Calculated properties

the 180° domain wall on (10-10) in wurtzite Ga0.750Sc0.250N (the zigzag inversion boundary IDB*, one random arrangement of 216 sites) was studied in LDA on r²SCAN+rVV10 geometries (remark: not checked against measurements; the path didn't fully converge), where its average barrier to domain-wall displacement by one step with the wall constrained to stay planar equals 384 mJ/m².

A Si substitutional on Hf in HfO2 in Pca21 (charge -1, spin 1/2, about C1 symmetry, nucleus: O with 3 Hf at 2.08 to 2.14 Å, 2.6 Å from the atom with the most spin) was studied in r²SCAN on HSE06 geometries (remark: the electron may be partly the host's own; in a test radical the isotropic part was over 25% off the all-electron value), where its ¹⁷O isotropic hyperfine coupling constant equals -52.5 MHz and its anisotropic ¹⁷O hyperfine coupling constant b (A∥ = a + 2b) equals -4.96 MHz.

An O atom (bonded to 1 In and 2 Ga; 3.28 Å from the defect) at an O vacancy (charge 0; the missing O was bonded to 3 Ga; nearest metals Ga at 1.4 Å, Ga at 1.5 Å, Ga at 2.3 Å, Ga at 2.7 Å and Ga at 3.4 Å) in indium gallium oxide (amorphous, 1 In per 5 Ga) was studied in r2SCAN meta-GGA (remark: not checked against measurements; a learned potential made the glass; includes a lasting rearrangement of the glass; with the core hole its sign may differ), where its initial-state oxygen 1s core-electron binding energy minus its mean value in the film without defects equals 0.33 eV and its initial-state O 1s core-level binding energy shift relative to the same atom in the defect-free structure equals -0.24 eV.

Within scalar-relativistic MP2, an isolated pair of neutral Ni and As atoms (lowest electronic state found, relative to the separate atoms) (remark: not checked against measurements; far from CCSD(T), as second order isn't enough) is found to have an interatomic potential at 1.3 Å of 18.45 eV, an interatomic potential at 1.4 Å of 9.311 eV, an interatomic potential at 1.5 Å of 3.506 eV, an interatomic potential at 1.6 Å of -0.155 eV and an interatomic potential at 1.8 Å of -3.735 eV.

Within r²SCAN+rVV10, a 4-atom Ti nanocluster on the CH3-capped Si(111) surface, one CH3 per top Si atom (most stable isomer lying flat on the surface) (remark: the flat form may be barely stable, or a saddle) is found to have a shortest Ti-Ti distance in the cluster of 1.88 Å, a nearest-neighbor distance to a surface H atom of 2.28 Å, a Bader net charge on the supported cluster (positive = electron-deficient) of 0.31 e, a net Hirshfeld spin moment of the cluster of 3.8 μ_B and an adhesion energy from a single-point free-cluster reference at the supported geometry (positive if bound) of 1.20 eV.

Within ωB97X-D3(BJ), the reactant complex (RC) of the protolysis MoO2Cl2(g) + HCOOH(g) → MoO2(HCOO)Cl(g) + HCl(g) (calculated as a singlet) is found to have a separation of the hydrogen and chlorine atoms between which the reaction forms a bond of 4.39 Å and a H–Cl Mayer BO (bond made in the reaction) of 0.00.

A B substitutional on Si in zinc-blende GeSi (ordered model, q = -1, n_def = 1×10²⁰ cm⁻³, without phonon-carrier scattering) was studied in r²SCAN + T-matrix and Boltzmann transport (remark: this method missed its lab check on dopants that give free carriers; the real, disordered material conducts heat much less well), where its κ_L reduction at 300 K equals 20 % and its increase in thermal resistivity at 300 K equals 2.0 m K/kW.

the product complex of the gas-phase ligand exchange RuF5 + SiH2Cl2 → RuHF4 + SiHCl2F (quartet) was studied in r²SCAN-D4//ωB97X-D3(BJ) (remark: not checked against measurements), where its H − H(separated reactants) at 298 K equals -219.8 kJ mol⁻¹.

Within r2SCAN meta-GGA, a pair made of the O self-interstitial and H at an interstitial site in bixbyite In2O3 in Ia-3 (charge -1, C3 symmetry, local vibrational mode: the 5th highest of 5, in a phonon gap) (remark: its lab check passed, but had no case like this; may lie within the host's longitudinal optical band) is found to have a ν_harm(¹⁸O) − ν_harm(¹⁶O) for isotopic substitution of the defect O of -2.0 cm⁻¹.

Within DFT-LDA, wurtzite AlN doped with B (25% of all cation sites), with the dopants restricted to alternating c-planes (zero stress, Al36B12N48 supercell, homogeneous polarization switching via the layered hexagonal phase) (remark: not checked against measurements) is found to have a polarization reversal barrier of 336.4 meV per formula unit and a total energy change on polarization reversal with the dopant configuration frozen of 0.0 meV per formula unit.

Within optB88-vdW//rev-vdW-DF2, the reaction cyclo[CCHCHCHCH]* → cyclo[CCCHCHCH]* + H* on Si-terminated TaSi2(10-12) (remark: not checked against measurements; the surface itself rearranges) is found to have a reaction energy with each species adsorbed separately of -0.18 eV.

Within harmonic transition-state theory on RPBE//rev-vdW-DF2, the reaction Si2H6* → 2 SiH3* on Ru(0001) precovered with 5.9 O per nm² (1.02 nm² cell) is found to have a log10 of the reverse rate constant in s⁻¹ at 300 °C, per site at unit coverages of 7.3 and a log10 of the unblocked reaction probability per gas-surface encounter at 300 °C (no blocking by the layer) of 0.0.

SrTiO3 in Pm-3m (cubic perovskite structure, in tension along [100], other stresses relaxed) was studied in RPBE (remark: the same calculation in r2SCAN missed its lab check; in r2SCAN the structure is unstable, or nearly so, even before it's strained; earlier instabilities weren't tested), where its theoretical tensile strength, taken at the first true-stress peak equals 18.5 GPa.

Within transition-state theory on optB88-vdW//r²SCAN+rVV10, the reaction Mo(NtBu)2(NMe2)2 → Mo(NtBu)(NMe2)2* + NtBu* (Mo(NtBu)2(NMe2)2 = bis(tert-butylimido)bis(dimethylamido)molybdenum) at a full inhibitor layer of acetylacetone (enol) (bound by Hacac → C5H7O2* + ½ H2; 3.3 per nm²) on bare molybdenum(110) (surface cell area 1.54 nm², p = 10 Pa) (remark: not checked against measurements; from a constrained structure, not a true saddle; its electronic state is in doubt; the final products' energy is unknown; the inhibitors move aside, over an unknown barrier; with estimated vibrations) is found to have a log10 of the net rate per site in s⁻¹ at 150 °C, for this reaction in the absence of competing ones of -72.4, a log10 of the net rate per site in s⁻¹ at 250 °C, for this reaction in the absence of competing ones of -59.8 and a log10 of the net rate per site in s⁻¹ at 350 °C, for this reaction in the absence of competing ones of -51.2.

The reaction Ru(dmbd)(CO)3 → Ru(CO)3* + dmbd* (Ru(dmbd)(CO)3 = tricarbonyl(2,3-dimethylbutadiene)ruthenium) at a full inhibitor layer of 3-hexyne (bound by hexyne → C6H9* + ½ H2; 2.7 per nm²), less one molecule per cell, on bare copper(111) (surface cell area 1.48 nm², p = 10 Pa) was studied in transition-state theory on optB88-vdW//r²SCAN+rVV10 (remark: not checked against measurements; an unconfirmed saddle; the inhibitors move aside, over an unknown barrier; with estimated vibrations), where its Arrhenius activation energy referenced to the adsorbed state at 250 °C equals 1.44 eV, its log10 of the rate constant from the adsorbed state in s⁻¹ at 250 °C equals -2.8, its log10(k_−1/s⁻¹) for the reverse step at 250 °C equals -2.7 and its log10 of the site-normalized forward reaction rate in s⁻¹ at 250 °C, treating the reaction as irreversible equals -8.3.

Within transition-state theory on PBE0-D3(BJ)//ωB97M-V, the gas-phase reaction Mo(NMe2)6 → MoH(NMe2)5 + MeN=CH2 (remark: not checked against measurements) is found to have a log10 k∞ (s⁻¹) at 200 °C of -13.3, a log10 k∞ (s⁻¹) at 300 °C of -8.6 and a log10 k∞ (s⁻¹) at 400 °C of -5.4.

The reaction HCl(g) → HCl(surface, split or whole) on initially bare α-Al2O3(0001) slab carrying 15.3 adsorbed HCl per nm² (1.37 nm² slab cell) was studied in rev-vdW-DF2//r²SCAN+rVV10 (remark: not checked against measurements; a rebuilt layer, which a real surface needn't reach), where its integral reaction energy at this coverage, averaged from zero coverage equals -0.64 eV and its interval-averaged reaction energy (coverage from 10.2/nm² to the current coverage) equals 0.40 eV.

Within ωB97M-V//PBE0-D3(BJ), the gas-phase reaction [GaCl2(OMe)]2 → 2 GaCl2(OMe) (remark: not checked against measurements) is found to have a ΔH_298K of dissociation of 223.4 kJ mol⁻¹, a Gibbs energy change on reaction at 298 K and 1 bar of 162 kJ mol⁻¹, a Gibbs energy change on reaction at 500 K and 1 bar of 118 kJ mol⁻¹ and a Gibbs energy change on reaction at 700 K and 1 bar of 74 kJ mol⁻¹.

the SiH2Cl2 adsorbate on the CoSi(100) slab with mixed Co–Si termination and a pre-existing Co adlayer of 20.5 atoms/nm² (slab cell with a surface area of 1.17 nm²) was studied in r²SCAN+rVV10//rev-vdW-DF2 (remark: the same calculation in rev-vdW-DF2 missed its lab check on clean surfaces; the energy of spin polarization is rev-vdW-DF2's; it may split as it lands; the slab's lower magnetic state isn't used), where its binding energy to the surface (negative if bound) equals -0.97 eV.

A pair made of H at an interstitial site and a Ga vacancy in InGaZnO4 in P2/m (Ga and Zn ordered in rows, charge -1, spin 1/2, about C1 symmetry, nucleus: In with 6 O at 2.12 to 2.26 Å, 4.76 Å from the atom with the most spin) was studied in r²SCAN on HSE06 geometries (remark: this charge is never the stable one), where its quadrupolar coupling constant C_Q of ¹¹⁵In equals 175 MHz and its net spin within the atom's Voronoi cell equals 0.000 electrons.

Within r²SCAN+rVV10 + spin-orbit coupling, N_S in free-standing monolayer 2H-MoS2 under 2% biaxial compressive strain (remark: such values missed their lab check) is found to have a (+/0) defect level above the top of the valence band of -0.32 eV, a (+/0) defect level below the bottom of the conduction band of 2.25 eV, a vacuum-referenced (+1/0) charge transition level of -6.35 eV, a (0/-) defect level above the top of the valence band of 0.79 eV, a (0/-) defect level below the bottom of the conduction band of 1.13 eV and a vacuum-referenced (0/-1) charge transition level of -5.24 eV.

chlorine at the asymmetric Σ75 (3 -4 0)/(2 -11 10) grain boundary with 52.2° misorientation in body-centered cubic tungsten (most stable arrangement found, 2.66 solute atoms per nm²) was studied in RPBE (remark: not checked against measurements; the solute changed the boundary's structure), where its segregation energy per solute, mean, from its most favourable site in bulk W (negative if bound) equals -3.50 eV.

Within B3LYP-D4/C-PCM, the cleavage of the Si–Br bond in SiH(SiH3)2–Br (a cluster model of halogen-etched silicon) by HF in aqueous solution (3 more waters included explicitly, 1 mol dm⁻³ etchant, proceeds directly with no adduct) (remark: this method missed its lab check; rough, as its top isn't a saddle) is found to have a free energy difference at 25 °C between the two points that fix the ωB97M-V barrier (upper minus lower) of 33.6 kJ mol⁻¹.

Within r2SCAN meta-GGA, a S substitutional on Si in beta-MoSi2 is found to have a number of unpaired electrons per defect of charge +2 of 0.0, a number of unpaired electrons per defect of charge +1 of 1, a number of unpaired electrons per defect of charge 0 of 0.0, a number of unpaired electrons per defect of charge -2 of 0.0 and a S local moment for q = +1 (PAW sphere) of 0.06 μ_B.

electron-impact dissociative attachment of SO(OH)2 gas forming SO2(OH) and H⁻ (parent molecule: sulfurous acid) was studied in B2GP-PLYP-D3(BJ)//ωB97X-D3(BJ) (remark: not checked against measurements), where its thermodynamic threshold energy at 0 K equals 3.10 eV.

the elementary step Mo(NH2)F4* → Mo(NH)F4* + H* on β-Mo2N(001) (Mo/N termination) was studied in r²SCAN+rVV10//rev-vdW-DF2 (remark: this method puts whole depositions too far uphill; may include the slab's own magnetism), where its reaction energy with each species adsorbed separately equals 0.27 eV.

Within PBE0-D3(BJ)//ωB97X-D3(BJ), the gas-phase dissociation GaMe2(tBu) → GaMe(tBu) + CH3 (remark: not checked against measurements) is found to have a bond cleavage energy at 0 K of 3.07 eV.

A Ga atom (neighbours O at 1.84, 1.86 and 1.88 Å; H at 1.72 and 1.91 Å; nearest metal In at 3.02 Å; 1.72 Å from the defect) at an O vacancy holding two H (charge 0; as two H on metals; the missing O was bonded to 2 In and 2 Ga; nearest metals Ga at 1.7 Å, Ga at 2.2 Å, In at 2.4 Å, In at 2.4 Å and Zn at 3.6 Å) in amorphous In-Ga-Zn oxide (In:Ga:Zn = 4:2:3) was studied in r2SCAN meta-GGA (remark: not checked against measurements; a learned potential made the glass; with the core hole its sign may differ), where its initial-state gallium 1s core-electron binding energy minus its mean value in the film without defects equals 0.44 eV and its initial-state Ga 1s core-level binding energy shift relative to the same atom in the defect-free structure equals 0.30 eV.

Within r²SCAN+rVV10, one NO molecule in hydrogen-free silicon oxycarbide glass with 9 atomic percent carbon (simulated as Si42C10O64) (static structure, most stable location in one simulation box, center-to-nearest-atom distance in undisturbed glass: 3.04 Å, shortest contact: N···O 2.99 Å) (remark: the glass is a bond-switching model; the search can miss sites where the gas takes an electron or reacts) is found to have a q_Bader(molecule) of -0.01 e, an integrated spin density on the molecule divided by the free-molecule value of 0.97, a molecular bond length of 1.165 Å, a maximum displacement magnitude among the glass matrix atoms of 0.04 Å and a glass strain energy of 0.01 eV.

an O vacancy near the interface of amorphous SiO2 on monolayer MoS2 (2.7 Å into the amorphous SiO2 from interface 1, at a site bonded to 2 Si) was studied in TASK (remark: one site in one model; one charge is only metastable; not converged with the cell's size; the same calculation in HSE06 missed its lab check), where its +2/+1 transition energy above the valence-band top of single-layer MoS2 equals -0.32 eV and its +2/0 transition energy above the valence-band top of single-layer MoS2 equals -0.39 eV.

An O atom (bonded to 3 Zr at 2.08 to 2.17 Å; 4.4 Å into the amorphous ZrO2 from the SiO2/ZrO2 interface nearest the channel's upper face) in a stack of ZrO2/SiO2/(001) Si heterostructure was studied in r²SCAN ΔSCF on HSE06 geometries (remark: atoms' shifts narrowly missed their lab check; one small model of the interface; a final state kept from drawing electrons into an empty level; includes this model's interface dipole), where its O 1s binding energy shift with respect to the average peak position within the amorphous SiO2 on the upper surface of the channel equals -1.86 eV.

Within ωB97M-V/SMD//B3LYP-D4 with no outer waters, the aqueous equilibrium [Ti(C2H3O2)(OH)3(H2O)] + C2H4O2 ⇌ [TiO(C2H3O2)2(H2O)2] + H2O (ligand, in any protonation state: acetate) (remark: not checked against measurements, and ωB97M-V/SMD's mean absolute error on binding constants is 8.1 log units) is found to have a log10 equilibrium constant (25 °C) of 1.7 and a standard Gibbs free energy change for the reaction at 25 °C of -9.8 kJ mol⁻¹.